Simulation summary

formula, space group, theory, result
Cu9GaAl2, P4/mmm, r²SCAN, mean Bader charge (Cu) -0.38 e; mean Bader charge (Ga) 0.23 e; mean Bader charge (Al) 1.61 e
C3H6S4, P2_1/c, r2SCAN+rVV10, "electrons per atom (filled shells, C 2p) 3.3; band centre from the valence band top (filled shells, C 2p) -6.11 eV; electrons per atom (filled shells, H 1s) 0.6; band centre from the valence band top (filled shells, H 1s) -6.06 eV; electrons per atom (filled shells, S 3p) 4.1; band centre from the valence band top (filled shells, S 3p) -3.05 eV"